DFT results

1. isolated Ir adatom on fully H-terminated diamond(111), one H per top C atom: r2SCAN+rVV10 (remark: this method missed its lab check on metal adatoms; it has partly or wholly broken a bond of the surface) atomic adsorption energy with respect to the isolated atom (negative means binding) -2.337 eV
2. Co self-adatom on Co(0001) in the presence of 0.25 ML N: RPBE (remark: the same calculation in r2SCAN+rVV10 missed its lab check on metal adatoms; the added element's arrangement is assumed) atomic adsorption energy with respect to the isolated atom (negative means binding) -3.630 eV
3. isolated In atom on a single WSe$_{2}$ layer: rev-vdW-DF2 (remark: the same calculation in r2SCAN+rVV10 missed its lab check on metal adatoms) atomic adsorption energy with respect to the isolated atom (negative means binding) -0.941 eV
4. individual Ti atom on an uncovered GaAs(110) substrate: r2SCAN+rVV10 (remark: this method missed its lab check on metal adatoms; the adatom is metastable, as it's lower once it enters or rearranges the surface; it lies within the top layers, so is no ordinary adatom; functionals disagree on its spin) atomic adsorption energy with respect to the isolated atom (negative means binding) -3.694 eV
5. isolated Cu adatom on Ag(110): PBEsol (remark: the same calculation in r2SCAN+rVV10 missed its lab check on metal adatoms) atomic adsorption energy with respect to the isolated atom (negative means binding) -3.351 eV
6. individual Ag atom on an uncovered TaC(100) substrate: r2SCAN+rVV10 (remark: this method missed its lab check on metal adatoms) atomic adsorption energy with respect to the isolated atom (negative means binding) -1.809 eV
7. isolated P adatom on Al(100): r2SCAN+rVV10 (remark: not checked against measurements) atomic adsorption energy with respect to the isolated atom (negative means binding) -4.615 eV
8. single Al adatom on single-layer MoS$_{2}$ with its in-plane lattice constant expanded by 3% in both directions: r2SCAN+rVV10 (remark: this method missed its lab check on metal adatoms; may depend on the cell and k-mesh) atomic adsorption energy with respect to the isolated atom (negative means binding) -1.992 eV
9. individual Sb atom on an uncovered GaN(10$\bar{1}$0) substrate: HSE06+D3(BJ)//r2SCAN+rVV10 (remark: not checked against measurements) atomic adsorption energy with respect to the isolated atom (negative means binding) -2.511 eV
10. isolated Mg adatom on Pt(100): r2SCAN+rVV10 (remark: this method missed its lab check on metal adatoms) atomic adsorption energy with respect to the isolated atom (negative means binding) -4.188 eV
11. a single P adatom on W(211): PBEsol (remark: not checked against measurements) atomic adsorption energy with respect to the isolated atom (negative means binding) -6.488 eV
12. single C adatom on bare CoSi2(111), ending in a Si-Co-Si trilayer: rev-vdW-DF2 (remark: not checked against measurements) atomic adsorption energy with respect to the isolated atom (negative means binding) -6.273 eV
13. isolated B adatom on Ru(10$\bar{1}$0): RPBE (remark: not checked against measurements; the program warned about an electronic state; the slab's magnetism may be an artefact) atomic adsorption energy with respect to the isolated atom (negative means binding) -6.145 eV
14. adsorbed Ti monomer on compressively strained Ta(110) (3%, biaxial): PBEsol (remark: the same calculation in r2SCAN+rVV10 missed its lab check on metal adatoms; functionals disagree on its spin) atomic adsorption energy with respect to the isolated atom (negative means binding) -5.313 eV
15. Cl on 1L 1T-PtSe$_{2}$ (one adsorbed atom): PBEsol (remark: not checked against measurements) atomic adsorption energy with respect to the isolated atom (negative means binding) -1.556 eV
16. isolated Cl adatom on Zr(0001): RPBE (remark: not checked against measurements; the program warned about an electronic state; the slab's magnetism may be an artefact) atomic adsorption energy with respect to the isolated atom (negative means binding) -4.675 eV
17. W monomer on a monolayer of Ru strained pseudomorphically to Ir(111): RPBE (remark: the same calculation in r2SCAN+rVV10 missed its lab check on metal adatoms; the added element's arrangement is assumed) atomic adsorption energy with respect to the isolated atom (negative means binding) -6.817 eV
18. a single In adatom on bare monoclinic ZrO2(-111): rev-vdW-DF2 (remark: the same calculation in r2SCAN+rVV10 missed its lab check on metal adatoms) atomic adsorption energy with respect to the isolated atom (negative means binding) -1.381 eV
19. Mn on 1L 1T-HfSe$_{2}$ (one adsorbed atom): HSE06+D3(BJ)//r2SCAN+rVV10 (remark: the same calculation in r2SCAN+rVV10 missed its lab check on metal adatoms; the program warned about an electronic state; may depend on the cell and k-mesh) atomic adsorption energy with respect to the isolated atom (negative means binding) -1.817 eV
20. isolated Zr adatom on Rh(110): r2SCAN+rVV10 (remark: this method missed its lab check on metal adatoms; the adatom is metastable, as it's lower once it enters or rearranges the surface; the slab's magnetism may be an artefact) atomic adsorption energy with respect to the isolated atom (negative means binding) -7.865 eV
21. single Ga adatom on the uncovered anatase TiO$_{2}$(101) surface: r2SCAN+rVV10 (remark: this method missed its lab check on metal adatoms) atomic adsorption energy with respect to the isolated atom (negative means binding) -2.657 eV
22. a single Co adatom on Mo(110) with Pt in a quarter of its top layer: PBEsol (remark: the same calculation in r2SCAN+rVV10 missed its lab check on metal adatoms; functionals disagree on its spin; the added element's arrangement is assumed) atomic adsorption energy with respect to the isolated atom (negative means binding) -5.198 eV
23. isolated Hf adatom on Au(111): PBEsol (remark: the same calculation in r2SCAN+rVV10 missed its lab check on metal adatoms; the adatom is metastable, as it's lower once it enters or rearranges the surface) atomic adsorption energy with respect to the isolated atom (negative means binding) -5.529 eV
24. a single F adatom on Nb(110): RPBE (remark: not checked against measurements) atomic adsorption energy with respect to the isolated atom (negative means binding) -5.327 eV